DFT results

At the r2SCAN+rVV10 shifted to the HSE06 gap level, Zn2Sn2Sb3P (C2, monoclinic) shows an index of refraction at 589 nm along a principal axis tilted 17° from a of 3.94, an index of refraction along b at a wavelength of 589 nm of 4.18 and a 589 nm refractive index for polarization 43° off the c-axis of 4.58.
According to DFT-r2SCAN, Ba3IrO6 (P4/mnc, tetragonal) has an average QTAIM atomic volume of Ba of 23.8 Å3, an average QTAIM atomic volume of Ir of 10.5 Å3 and an average QTAIM atomic volume of O of 14.4 Å3.
According to r2SCAN+U, Fr3MnF6 (I4/mmm, tetragonal) has a magnitude of the spin contribution to the manganese magnetic moment in the presence of SOC of 3.31 Bohr magnetons and a net spin moment with SOC of 4.00 μB per formula unit.
According to DFT-r2SCAN, AcZn2AlSi (Imm2, orthorhombic) has an unscreened Drude plasma energy of 3.45 eV, a minimum unscreened plasma energy over polarizations of 2.41 eV, a lowest plasmon energy of 13.56 eV, a solar absorptance at zero transmittance of 40 %, a T_lum (film thickness 10 nm) of 18 % and an energy width ΔE of the hyperbolic window of 0.00 eV.